Calculated properties

Mg2RuH6 (space group Fm-3m), (111) surface, 11.4 Å film by SCAN (remark: doubtful: it includes the strain energy of another functional's geometry) → E_surf 0.55 J/m^2
Ti₄Ru₅Ge (space group #123), (101) slab, 11.9-Å-thick slab by DFT (PBEsol) → work function φ 3.77 eV
NaRhSe₂ (space group #166) by DFT (PBEsol) → θD from elastic constants 267.6 K
CaY2Se4 (space group Imma), (110) surface, 11.6 Å film by r2SCAN+rVV10 → E_surf 0.56 J/m^2
Au₂Ag₆Sb, (010)-oriented slab, thickness: approx. 13 Å, indexing: ordered cell, substitution: Hg for outermost Ag by hybrid DFT (HSE06) → work function φ 4.31 eV
ZrTi₂N₃ (space group #164), oxygen replacing nitrogen (site 2 of 4), site fraction 1/24 by AM05 → density of states N(E) averaged over approximately EF ± 0.4 eV 0.385 states/eV per atom
Pt₁₃Ag₃ (space group #38), neutral missing platinum atom (site 6 of 7), 32-site supercell by hybrid DFT (HSE06) → density of states N(E) averaged over approximately EF ± 0.4 eV 0.836 states/eV per atom
Au₂Ga₂Sb (space group #194), neutral antimony on the gold site, 30-site supercell by LDA (VWN) → density of states N(E) averaged over approximately EF ± 0.4 eV 0.354 states/eV per atom